DFT results

With DFT (r2SCAN), we obtain for silver in place of an palladium atom in amorphous Pd80Si20 (arithmetic mean over sites) (remark: this method missed its lab check; a learned potential made the glass; some hops differ from the host atom's; only 2 sites gave a value; sites were chosen for an easy hop of the host's atom) a ΔQ relative to Pd self-diffusion (ΔE_m − E_b, vacancy mechanism, E_b > 0 for attraction) of -0.20 eV.
With DFT (r2SCAN), we obtain for gold in place of an palladium atom in amorphous Pd80Si20 (arithmetic mean over sites) (remark: this method missed its lab check; a learned potential made the glass; sites were chosen for an easy hop of the host's atom) a ΔQ relative to Pd self-diffusion (ΔE_m − E_b, vacancy mechanism, E_b > 0 for attraction) of -0.21 eV.